Simulation summary

formula	symmetry	case	functional	energy relative to the R3 order [meV/atom]
GaAl3O6	R-3	R-3 order with 50% unlike pairs	PBEsol	3.133